Computed values

* BaCaSbF7 (P21/c): r²SCAN root-mean-square displacement of Ba along one axis at 0 K 0.042 angstrom, root-mean-square displacement of Ca along one axis at 0 K 0.050 angstrom, root-mean-square displacement of Sb along one axis at 0 K 0.038 angstrom, root-mean-square displacement of F along one axis at 0 K 0.071 angstrom
* KAgF3 (Pnma): r²SCAN root-mean-square displacement of K along one axis at 0 K 0.066 angstrom, root-mean-square displacement of Ag along one axis at 0 K 0.039 angstrom, root-mean-square displacement of F along one axis at 0 K 0.075 angstrom
* Ba3Sc2O5S (P4/mmm): r²SCAN root-mean-square displacement of Ba along one axis at 0 K 0.038 angstrom, root-mean-square displacement of Sc along one axis at 0 K 0.040 angstrom, root-mean-square displacement of O along one axis at 0 K 0.062 angstrom, root-mean-square displacement of S along one axis at 0 K 0.063 angstrom
* Sr3LaRhO6 (R-3c): r²SCAN root-mean-square displacement of Sr along one axis at 0 K 0.039 angstrom, root-mean-square displacement of La along one axis at 0 K 0.032 angstrom, root-mean-square displacement of Rh along one axis at 0 K 0.030 angstrom, root-mean-square displacement of O along one axis at 0 K 0.059 angstrom
* ordered W0.875Mo0.125Se2 (P-6m2): r²SCAN+rVV10 root-mean-square displacement of W along one axis at 0 K 0.027 angstrom, root-mean-square displacement of Mo along one axis at 0 K 0.031 angstrom, root-mean-square displacement of Se along one axis at 0 K 0.036 angstrom
* C3H4CuN3S (P21/c): r²SCAN+rVV10 root-mean-square displacement of Cu along one axis at 0 K 0.053 angstrom, root-mean-square displacement of C along one axis at 0 K 0.064 angstrom, root-mean-square displacement of N along one axis at 0 K 0.060 angstrom, root-mean-square displacement of H along one axis at 0 K 0.148 angstrom, root-mean-square displacement of S along one axis at 0 K 0.054 angstrom
* Cu2In2TeS3 (C2): r²SCAN root-mean-square displacement of Cu along one axis at 0 K 0.055 angstrom, root-mean-square displacement of In along one axis at 0 K 0.042 angstrom, root-mean-square displacement of Te along one axis at 0 K 0.039 angstrom, root-mean-square displacement of S along one axis at 0 K 0.051 angstrom
* Y3Sb5O12 (I-43m): r²SCAN root-mean-square displacement of Y along one axis at 0 K 0.037 angstrom, root-mean-square displacement of Sb along one axis at 0 K 0.034 angstrom, root-mean-square displacement of O along one axis at 0 K 0.059 angstrom